Within r²SCAN+rVV10, InMe3 adsorbed on AlN(0001), with NH2 on three in four of the top Al atoms and NH3 on the rest (coverage 1.00 per nm², intact) (remark: the slab has an unscreened polarization field) is found to have a closest bonding distance of adsorbate In to surface N of 2.54 Å and a largest Δr(In–C) upon adsorption of 0.025 Å.